Calculated properties

[CCSD(T)//ωB97X-D3(BJ)] gaseous ScCl2(OiPr), name: dichloro(isopropoxo)scandium (remark: not checked against measurements): vertical ionization energy = 10.72 eV, AIE = 9.89 eV, vertical EA = 0.91 eV, EA (adiabatic) = 1.11 eV, vertical detachment energy of the anion = 1.37 eV
[ωB97M-V/SMD//B3LYP-D4] the aqueous cleavage of the Si-Si bond of SiF3-SiH(SiH3)2 (a cluster model of silicon) by HF, 3 further explicit waters, etchant at 1 mol/L, associative path (remark: this method missed its lab check; B3LYP-D4 and ωB97M-V disagree, so the saddle may be misplaced; a lower path may exist): free energy of activation ΔG_act (25 °C, max. rise from reactants or any prior minimum) = 83.5 kJ mol⁻¹, log10(k_Eyring/s⁻¹) per bond at 25 °C with 1 mol/L etchant = -1.8, log10 of the bimolecular Eyring rate constant per bond (L mol⁻¹ s⁻¹, 25 °C, dilute limit) = -1.8
[r²SCAN on r²SCAN+rVV10 geometries] amorphous SiOₓ with x = 1.75 (modelled as Si40O70), one H2O molecule, at one cell's bottleneck, in a ring of 10 Si and 9 O atoms, centred 2.03 Å from the nearest atom of the undisturbed glass, closest contact H to O 1.68 Å (remark: not checked against measurements; the glass is a bond-switching model): bottleneck energy of the easiest permeation path through the glass, relative to the permeant in vacuum = 0.48 eV, energy barrier for diffusion along the easiest path through the glass (highest point minus lowest-energy site) = 0.80 eV
[r²SCAN+rVV10//rev-vdW-DF2] HCN* → CN* + H*, Al/Cu-terminated θ-CuAl2(101) (remark: the same calculation in rev-vdW-DF2 missed its lab check; a much lower path may exist): forward activation barrier from the adsorbed reactant = 1.38 eV, ETS relative to the gas-phase reactant = -0.17 eV